Computed values

compound  symmetry  system  theory  remark  result
silicon  -  substitutional Ag, charge +1, spin 1, about Cs symmetry, nucleus: Ag with 4 Si at 2.47 to 2.54 Å, part of the defect, 2.49 Å from the atom with the most spin  HSE06  the ground state is unsure  ∫(ρ↑ − ρ↓) dV over the atom's Voronoi cell 0.305 electrons; local s-channel spin population (PAW-sphere projection) -0.003 electrons; p contribution to the site's PAW-sphere spin magnetisation 0.057 electrons; atomic d spin population ρ_d (PAW sphere) 0.038 electrons
monoclinic hafnia  P2_1/c  Sn at the Hf position adjacent to Y at the Hf position, charge +1, spin 1, about C1 symmetry, nucleus: Sn with 6 O at 2.00 to 2.13 Å, part of the defect, 4.52 Å from the atom with the most spin  PBEsol on HSE06 geometries  -  ∫(ρ↑ − ρ↓) dV over the atom's Voronoi cell -0.004 electrons
zinc-blende GaP  F-43m  Mg on Ga's site next to interstitial H, charge -1, spin 1/2, about Cs symmetry, nucleus: Ga with 4 P at 2.37 to 2.49 Å, with the most spin  DD-PBE0 on HSE06 geometries  this charge is never the stable one  ∫(ρ↑ − ρ↓) dV over the atom's Voronoi cell 0.205 electrons
germanium  -  substitutional S adjacent to the O interstitial, at the measured lattice, charge +1, spin 1/2, about C1 symmetry, nucleus: Ge with 3 Ge at 2.43 to 2.45 Å, with the most spin  PBEsol on HSE06 geometries  -  ∫(ρ↑ − ρ↓) dV over the atom's Voronoi cell 0.258 electrons
zinc-blende SiGe  F-43m  Mn on Si's site, an ordered alloy, charge -1, spin 2, about Cs symmetry, nucleus: Si with 4 Ge at 2.37 to 2.41 Å, 3.95 Å from the atom with the most spin, mean of 2 alike  PBEsol on HSE06 geometries  may be spin-contaminated  ∫(ρ↑ − ρ↓) dV over the atom's Voronoi cell 0.016 electrons
4H-silicon carbide  -  Mg at the Si position adjacent to a Si-on-C antisite, 4H polytype, charge -1, spin 1/2, on the quasi-cubic site of C and the quasi-cubic site of Si, about C3v symmetry, nucleus: Si with 4 C at 1.90 to 1.91 Å, 3.26 Å from the atom with the most spin  r2SCAN on HSE06 geometries  -  ∫(ρ↑ − ρ↓) dV over the atom's Voronoi cell 0.004 electrons
beta-Si3N4  P63/m  Al on Si's site next to Si on N's site, charge +1, spin 1/2, on the N site with 3 Si at a mean 1.73 Å, about C1 symmetry, nucleus: N with 2 Si at 1.70 to 1.71 Å and 1 Al at 1.78 Å, 2.94 Å from the atom with the most spin  r2SCAN on HSE06 geometries  this charge is never the stable one  ∫(ρ↑ − ρ↓) dV over the atom's Voronoi cell 0.085 electrons
HZO  Pc  La at the Zr position adjacent to Y at the Zr position, polar orthorhombic phase, Hf and Zr in alternate (001) planes, charge -1, spin 1/2, about C1 symmetry, nucleus: Hf with 7 O at 2.03 to 2.29 Å, 4.04 Å from the atom with the most spin  PBEsol on HSE06 geometries  this charge is never the stable one  ∫(ρ↑ − ρ↓) dV over the atom's Voronoi cell 0.008 electrons
low quartz (silica)  -  Ir interstitial, charge 0, spin 1/2, about C1 symmetry, nucleus: Si with 4 O at 1.61 to 1.63 Å, 2.67 Å from the atom with the most spin  HSE06  -  ∫(ρ↑ − ρ↓) dV over the atom's Voronoi cell -0.001 electrons
ZrSiO4  I41/amd  interstitial H next to interstitial H, charge -1, spin 1/2, about C1 symmetry, nucleus: O with 1 Si at 1.61 Å and 2 Zr at 2.22 to 2.23 Å, 2.23 Å from the atom with the most spin  r2SCAN on HSE06 geometries  this charge is never the stable one  ∫(ρ↑ − ρ↓) dV over the atom's Voronoi cell 0.017 electrons
zircon-type hafnium silicate  -  F at the O position adjacent to P at the Si position, charge -1, spin 1/2, about C1 symmetry, nucleus: Hf with 8 O at 2.04 to 2.29 Å, 3.46 Å from the atom with the most spin  HSE06  this charge is never the stable one  ∫(ρ↑ − ρ↓) dV over the atom's Voronoi cell 0.004 electrons; atomic d spin population ρ_d (PAW sphere) 0.004 electrons
rutile germania  P4_2/mnm  Au at the Ge position, charge 0, spin 1/2, about C2h symmetry, nucleus: Au with 6 O at 1.96 to 2.10 Å, part of the defect and with the most spin  DD-PBE0 on HSE06 geometries  -  ∫(ρ↑ − ρ↓) dV over the atom's Voronoi cell 0.442 electrons